An O atom occupying a B lattice site in tau-Co20Al3B6 (1 in every 6 substituted) was studied in r²SCAN+rVV10, where its energy of substitution equals 0.43 eV.

A Sn atom occupying a Hf lattice site (next to 2 S and 4 Se) in a sheet of ordered Hf0.4Zr0.6S1.4Se0.6 (1 in every 4 substituted) was studied in DFT (PBEsol) (remark: doubtful: it relaxed to a cell whose proportions differ from the given one's by over 8%), where its energy of substitution equals 3.63 eV.

A F atom occupying an O lattice site in a sheet of H2P2ZrO6 (1 in every 18 substituted) was studied in DFT (PBEsol), where its energy of substitution equals 2.54 eV.

Within DFT (PBEsol), a Pd atom occupying a Zn lattice site in cubic zinc dioxide (1 in every 16 substituted) is found to have an energy of substitution of 2.91 eV.

In substituting for Zn (next to 5 Ir, 1 Sr and 4 Zn) in SrIr5Zn7 (C2) (1 in 14) was studied in r2SCAN meta-GGA, where its energy of substitution equals 0.20 eV.

A Pd atom occupying a Ni lattice site in SrNi2Al9 intermetallic (P6/mmm, #191) (1 in every 12 substituted) was studied in DFT (PBEsol), where its energy of substitution equals -0.01 eV.

A Mn atom occupying a Pb lattice site in lead(IV) oxide (Pnma, #62) (1 in every 8 substituted) was studied in HSE06 hybrid DFT (remark: doubtful: it includes the strain energy of another functional's geometry), where its energy of substitution equals -1.93 eV.

Within MACE-MPA-0 (machine-learned potential), Br substituting for I (next to 1 Bi, 4 I, 4 O and 4 Y) in a sheet of YBiO2I2 (1 in 8) is found to have an energy of substitution of -0.57 eV.